Calculated properties

Calculations on initially bare diamond(100), with symmetric dimers (2×1), after adsorbing 11.9 H per nm² (1.01 nm² cell) with r²SCAN+rVV10 (remark: from a provisional projection; r2SCAN+rVV10's magnetism here may be an artefact) yield a mean H-C ICOHP (added H bonded to 1 C) of -8.39 eV and a mean H-C bond order ICOBI (added H bonded to 1 C) of 0.92.